DFT results

Formula; Symmetry; System; Functional; Mean lattice constant a (of the host's cell) [Å]
TiN; Fm-3m; ordered alloy with O on 1 of 8 N sites, neutral Ti8N7O cell of symmetry Fm-3m; RPBE; 4.284